Simulation summary

[HSE06] interstitial O near the interface of SiO2 on the polar faces of Al0.25Ga0.75N, 0.3 Å into the amorphous SiO2 from interface 2, the N face, (000-1), of Al0.25Ga0.75N against SiO2, bonded to 1 Ga + 1 O + 1 Si at charge +2, bonded to 1 Ga + 1 Si at charge -2 (remark: one site in one model; a metastable level; the defect moves or rebonds away from this site; its depth differs with its charge; this method missed its lab check): 0/-1 trap level above the Al0.25Ga0.75N valence band edge = 3.16 eV, E_C − E_t (0/-1, Al0.25Ga0.75N) = 0.56 eV, (0/-1) charge transition level above the VBM of amorphous SiO2 = 4.01 eV, (0/-1) charge transition level below the CBM of amorphous SiO2 = 3.46 eV